Calculated properties

PbSrTi2O6 (P4mm) | PBEsol | calculated bandgap: 1.9 eV; vs observed: Pb0.5Sr0.5TiO3 (alloy): optical gap 3.55 eV (film)
BaMg2As2 (P-3m1), on the lattice of BaMg2P2 | HSE06 | calculated bandgap: 1.6 eV